Computed values

At the r²SCAN level, CuFe$_5$ [Cmmm] shows a unscreened plasma energy of free electrons of 6.02 eV, a least unscreened plasma energy over polarisations of 5.88 eV, a lowest plasmon of 15.41 eV, a plasmonic quality −ε1/ε2 at 633 nm of 0.21, a sunlight absorbed by an opaque piece of 36 % and a daylight through a 10 nm film of 27 %.